Compound  Symmetry  System  Functional  Remark  Electron band mass [m₀]
ordered Sr1.5Ca1.5Ga2P4  C2, monoclinic  -  r²SCAN  -  0.43
Br5ClPdTl2  I4mm, tetragonal  -  r²SCAN  -  0.44
LiRhSnZr  F-43m, cubic  -  N12  -  2.43
Br4Cs2I2Sn  I4/mmm, tetragonal  -  SCAN+rVV10  -  0.40
Bi2O4Zn  C2/m, monoclinic  -  HSE12s+SOC  -  0.56
Ca2Cl2O  P-3m1, trigonal  -  rVV10  -  0.85
Mo5Se8Te2  Cm  -  rVV10  doubtful  0.66
As4Ba2In2Sr  C2/m, monoclinic  -  r²SCAN  -  0.26
Cs2S4SrZn2  C2/m, monoclinic  -  r²SCAN  -  0.31
O4STe  Ima2, orthorhombic  -  r²SCAN  -  0.64
BiGa2Hf3Ni4SbZr  C2, monoclinic  -  PBEsol  doubtful  0.54
Br5ClHgInTl  P1, triclinic  -  LDA  doubtful: it relaxed to a cell whose proportions differ from the given one's by over 8%  0.87
Al3BAs2P2  Cm  -  mBJ  -  0.39
Ba3SrCa2O6  P-62m  -  r²SCAN  -  0.66
BrINbSe2  P-1, triclinic  freestanding sheet, number of layers: 2  HSE12s  -  1.02
ordered Rb2S0.5Se0.5  P4/mmm, tetragonal  -  LDA  -  0.31
Mg2Zn3S4Se  Imm2  -  HISS  -  0.22
MgCd2HgTe4  I-4  -  SCAN+rVV10  -  0.08
ScTlGeBr6  P312  -  PBEsol  doubtful  2.63
Sr2ScO3F  P4/nmm  -  r2SCAN+D3(BJ)-ATM  -  0.48
Zn2SnGeAs4  I-4  -  HSEsol  -  0.04
BiGaHf2Pt2  I-42d, tetragonal  -  r²SCAN  -  0.70
HfTeSe4  P2/m  sheet, 4 layers  LAK  -  0.17
As2NaO7Sc  C2, monoclinic  -  BEEF-vdW  -  0.57
LiH2N  C2/c  sheet, 2 layers  rVV10  -  0.58
GdSI  Pmmn  -  HSE06+D3(BJ)  doubtful  0.70
Al2CaO4  P2_1/m, monoclinic  -  mBJ  doubtful  1.73
ordered Ba1.5Sr0.5SH2  Cm, monoclinic  -  PBEsol  doubtful  0.67
ordered In0.75Ga0.25Se0.5S0.5  Cm, monoclinic  -  r2SCAN+D3(BJ)  -  0.28
ordered MgGeP0.5SbAs0.5  C2, monoclinic  -  PBEsol  -  0.06
LaOSe  Cmce, orthorhombic  -  PBEsol  -  0.46
AgLaOSe  P4/nmm, tetragonal  -  vdW-DF2  -  0.24